Calculations on the (100) surface of TaCo2Al5 (I4/mmm) (5.8 Å film) with DFT (r2SCAN) yield a surface energy σ of 2.2 J/m2.

With DFT-LDA, we obtain for a (10-11) slab of trigonal RaSb2O6 (P-31m) (11.0 Å thick layer) (remark: doubtful: it includes the strain energy of another functional's geometry) a surface energy σ of 0.9 J/m2.